Calculated properties

Within HSE06 on r²SCAN geometries, an O atom (bonded to 1 In and 2 Ga; 3.86 Å from the defect) at an O vacancy (charge +2; the missing O was bonded to 3 In and 1 Zn; nearest metals In at 2.2 Å, In at 2.4 Å, In at 2.8 Å, In at 3.3 Å and Zn at 3.5 Å) in reduced-density amorphous InGaZnO4 (ρ = 5.53 g cm⁻³) (remark: such values missed their lab check; a learned potential made the glass; includes a lasting rearrangement of the glass) is found to have a quadrupole coupling C_Q of ¹⁷O of 6.67 MHz.